Calculated properties

1. InGa2SbAs2 in Cm: r2SCAN meta-GGA (remark: doubtful: the gap is so narrow that the bands may be inverted) hole mass (harmonic mean over directions) 0.050 m_e
2. Na2CdGeS4 in I-42m, No. 121: DFT-LDA hole mass (harmonic mean over directions) 1.074 m_e
3. LiBeAs in P63mc, No. 186: r2SCAN meta-GGA hole mass (harmonic mean over directions) 0.234 m_e
4. IrAlS in Pmn21: DFT (PBEsol) hole mass (harmonic mean over directions) 0.436 m_e, shear modulus (Hill average) 81.01 GPa, Young's modulus (Hill average) 206.7 GPa, Poisson's ratio (Hill average) 0.276, longitudinal speed of sound in a polycrystal 5.477 km/s
5. MgLi2SiTe4 in I-42m, No. 121: DFT (PBEsol) (remark: doubtful) hole mass (harmonic mean over directions) 0.996 m_e
6. SrH2PbO2BrCl in Cm: DFT (PBEsol) (remark: doubtful) hole mass (harmonic mean over directions) 2.909 m_e
7. BeCdHgSe3 in Cm, No. 8: DFT (PBEsol) hole mass (harmonic mean over directions) 0.163 m_e, shear modulus (Hill average) 21.94 GPa, Young's modulus (Hill average) 58.48 GPa, Poisson's ratio (Hill average) 0.333, longitudinal speed of sound in a polycrystal 3.681 km/s
8. Ba3Pb2SnS6 in C2, No. 5: r2SCAN meta-GGA (remark: doubtful) hole mass (harmonic mean over directions) 1.020 m_e